Computed values

Q: What does GGA-PBEsol give for a (11-20)-oriented surface of S2 Te1 Zn3 [P3m1] (d_slab = 5.9 Å)?
A: The E_vac − E_CBM is 3.72 eV.

Q: What does rVV10 give for a 2D form of Ca1 Cl1 O1 [C2/m] (N = 3 layers)?
A: The E_vac − E_CBM is 4.88 eV.

Task: estimate the r2SCAN+SOC result for a (101)-oriented surface of In2 Mg1 Se4 [I-42m] (d_slab = 15.5 Å).
Answer: E_vac − E_CBM 4.76 eV

Task: estimate the HISS+SOC result for a (100)-oriented surface of Cd2 O4 Sn1 [C2/m] (d_slab = 10.0 Å).
Answer: E_vac − E_CBM 4.21 eV

Q: What does r2SCAN+D3(BJ) give for a 2D form of ordered GaSe0.5S0.5 [R3m] (thickness 1 layer) (remark: doubtful)?
A: The E_vac − E_CBM is 3.48 eV.

Q: What does DFT-LDA give for the (11-20) surface of CaAuAs [P63mc] (4.4 Å film)?
A: The E_vac − E_CBM is 3.92 eV.

Q: What does r²SCAN give for a (010)-oriented surface of Cl1 F2 Ge1 K1 [P21/m] (d_slab = 5.9 Å)?
A: The E_vac − E_CBM is 1.88 eV.

Task: estimate the HSE result for the (110) surface of MgCdSSe [P4/mmm] (13.6 Å film).
Answer: E_vac − E_CBM 4.53 eV

Q: What does r²SCAN give for a (110)-oriented surface of Cl6 Cs2 Se1 [Fm-3m] (d_slab = 14.5 Å)?
A: The E_vac − E_CBM is 4.12 eV.

Q: What does r²SCAN give for a (11-20)-oriented surface of ordered Cs0.5K0.5ZnAs [P-3m1] (d_slab = 6.3 Å)?
A: The E_vac − E_CBM is 2.53 eV.

Q: What does PBEsol+D3(BJ) give for a neutral Te-on-Se antisite defect (next to 3 Sb) in a sheet of Bi1 Sb1 Se1 Te2 (20-atom host supercell) (remark: doubtful)?
A: The E_vac − E_CBM is 4.49 eV.

Task: estimate the GGA-PBEsol result for a (010) film of NaGaO2 (about 7 Å thick).
Answer: E_vac − E_CBM 3.39 eV

Q: What does MVS give for a (100)-oriented surface of Bi1 Li1 Sr1 [P4/nmm] (d_slab = 12.0 Å)?
A: The E_vac − E_CBM is 2.45 eV.

Q: What does r²SCAN give for a (010)-oriented surface of Ni1 O6 V2 [Amm2] (d_slab = 10.7 Å)?
A: The E_vac − E_CBM is 6.42 eV.

Q: What does WC give for the (100) surface of ScZrTaO6 [P42nm] (9.6 Å film)?
A: The E_vac − E_CBM is 3.96 eV.

Q: What does MS0 give for a (010)-oriented surface of Ag2 Cd1 S3 Se1 Si1 [Cm] (d_slab = 7.8 Å)?
A: The E_vac − E_CBM is 4.22 eV.

Task: estimate the GGA-PBEsol result for a (001)-oriented surface of Rb2 Te5 [C2/m] (d_slab = 15.3 Å).
Answer: E_vac − E_CBM 2.98 eV

Task: estimate the HSE03 result for a (110)-oriented surface of ordered Sn0.2Ge0.4Si0.4 [C2/m] (8.0 Å layer with hydrogen surface passivation).
Answer: E_vac − E_CBM 3.12 eV

Q: What does r2SCAN+rVV10 give for a 2D form of Hf2 S8 Sn1 Zr1 [Pm] (N = 2 layers)?
A: The E_vac − E_CBM is 5.68 eV.

Q: What does rev-vdW-DF2 give for a 2D form of bulk Janus 2H-MoSSe (N = 3 layers) (remark: doubtful)?
A: The E_vac − E_CBM is 5.83 eV.

Task: estimate the TASK result for a (110)-oriented surface of ordered AgCl0.5Br0.5 [I-42d] (d_slab = 10.6 Å).
Answer: E_vac − E_CBM 3.81 eV

Task: estimate the PBEsol+D3(BJ) result for a (010)-oriented surface of ordered GaP0.5Sb0.5 [Cm] (d_slab = 8.2 Å).
Answer: E_vac − E_CBM 3.93 eV

Task: estimate the r²SCAN result for the (10-10) surface of CsVI3 [P63/mmc] (20.7 Å film) (remark: not the ground state).
Answer: E_vac − E_CBM 2.26 eV

Task: estimate the WC result for a (100)-oriented surface of Ge1 S2 [Fdd2] (d_slab = 9.2 Å).
Answer: E_vac − E_CBM 3.80 eV

Q: What does DFT-LDA give for a 2D form of Al1 Cu1 Te2 [Pm] (N = 3 layers)?
A: The E_vac − E_CBM is 3.84 eV.

Q: What does r²SCAN give for a (100)-oriented surface of ordered Ga0.4Al0.6N [C2/m] (d_slab = 9.8 Å)?
A: The E_vac − E_CBM is 2.54 eV.

Q: What does HSE give for a (010)-oriented surface of Cs2 Ge1 Se1 Te1 [P21/m] (d_slab = 6.6 Å)?
A: The E_vac − E_CBM is 1.68 eV.

Q: What does HSE give for a neutral W-on-Mo antisite defect in a sheet of ordered W0.5Mo0.5SeTe (36-atom host supercell)?
A: The E_vac − E_CBM is 3.65 eV.

Q: What does HSE give for a (100)-oriented film of Hf2 Mg3 N6 Ti1 (with a thickness of about 13 Å, orientation given in the ordered crystal's own axes)?
A: The E_vac − E_CBM is 2.46 eV.

Q: What does GGA-PBEsol give for a (001)-oriented surface of Ge2 O6 V1 [C2/c] (d_slab = 5.2 Å)?
A: The E_vac − E_CBM is 5.70 eV.

Q: What does PBEsol+D3(BJ) give for a (001)-oriented film of Au1 Bi1 O2 (about 12 Å thick, orientation given in the ordered crystal's axes, with antimony in place of the outermost bismuth)?
A: The E_vac − E_CBM is 3.70 eV.

Task: estimate the DFT-LDA result for a (100)-oriented surface of As1 Au1 O4 [I-4] (d_slab = 15.1 Å).
Answer: E_vac − E_CBM 6.44 eV